Within r2SCAN+rVV10, RbTl3In2Br6 (rubidium thallium indium bromide) (C2/m) is found to have an electron effective mass m* of 0.42 m₀.

Sr2TiMoO6 (strontium titanium molybdenum oxide) (C2/m) was studied in r2SCAN+U, where its electron effective mass m* equals 0.71 m₀.

TiCr4La4BaO15 (Cmmm) was studied in r2SCAN+U, where its electron effective mass m* equals 3.80 m₀.

Sb4Te3Se3 (Cm) was studied in r2SCAN+rVV10, where its electron effective mass m* equals 0.25 m₀.

Within r2SCAN+rVV10, Mg(ClO3)2·2H2O (P2_1/c) is found to have an electron effective mass m* of 2.60 m₀.

Within r2SCAN+rVV10, CsLiReCl6 (P312) is found to have an electron effective mass m* of 12.00 m₀.

cubic NpP2O7 was studied in r2SCAN meta-GGA, where its electron effective mass m* equals 5.60 m₀.

Within r2SCAN meta-GGA, sodium aluminium hydride (NaAlH4) (Cmcm) is found to have an electron effective mass m* of 0.92 m₀.

CsRbGeSe2S (C2/m) was studied in r2SCAN+rVV10, where its electron effective mass m* equals 1.40 m₀.

Ca3GeS4 (Pmm2) was studied in r2SCAN meta-GGA, where its electron effective mass m* equals 0.48 m₀.

Within r2SCAN+rVV10, CdCs2GeS4 (Fddd) is found to have an electron effective mass m* of 0.91 m₀.

Within r2SCAN+rVV10, RbKTiCl6 (rubidium potassium titanium chloride) (P312) is found to have an electron effective mass m* of 16.00 m₀.

Within r2SCAN meta-GGA, Li4ZrS4 (C2/m) is found to have an electron effective mass m* of 0.75 m₀.

matlockite-type barium fluoride iodide was studied in r2SCAN+rVV10, where its electron effective mass m* equals 0.47 m₀.

FrBr2 (francium bromide) (I4/mmm) was studied in r2SCAN+rVV10, where its electron effective mass m* equals 1.50 m₀.

ordered CsSr0.5Ca0.5As (P-4m2) was studied in r2SCAN+rVV10, where its electron effective mass m* equals 0.31 m₀.

Within r2SCAN+U, Ti2O3F (Pnnm) is found to have an electron effective mass m* of 1.40 m₀.

TlSr2LaS4 (thallium strontium lanthanum sulfide) (P2/m) was studied in r2SCAN+rVV10, where its electron effective mass m* equals 0.59 m₀.

inverse spinel NFO (P4_122) was studied in r2SCAN+U, where its electron effective mass m* equals 11.00 m₀.

V3SBr7 (Cm) was studied in r2SCAN+U+rVV10, where its electron effective mass m* equals 10.00 m₀.

Within r2SCAN+U, NiSc2NpO8 (nickel scandium neptunium oxide) (C2/m) is found to have an electron effective mass m* of 1.10 m₀.

dipotassium yttrium pentafluoride (K2YF5) (Pnma) was studied in r2SCAN meta-GGA, where its electron effective mass m* equals 0.56 m₀.

CrSbF4 (Pmn21) was studied in r2SCAN+U, where its electron effective mass m* equals 2.30 m₀.

CaSrNF (R3m) was studied in r2SCAN meta-GGA, where its electron effective mass m* equals 0.41 m₀.